Calculated properties

| Compound | Symmetry | Case | Method | Remark | E_rel (reference: R3m ordering, 14% unlike pairs) [meV/atom] |
|---|---|---|---|---|---|
| InGaAl3Sb5 | R3m | R3m order with 29% unlike pairs | HSE06 hybrid DFT | doubtful: it includes the strain energy of another functional's geometry | -0.596 |
| Ga₂AlB₂P₅ | R3m | R3m order with 29% unlike pairs | HSE06 hybrid DFT | doubtful: it includes the strain energy of another functional's geometry | 8.976 |
| GaAl₃BAs₅ | R3m | R3m order with 21% unlike pairs | DFT (PBEsol) | - | 5.402 |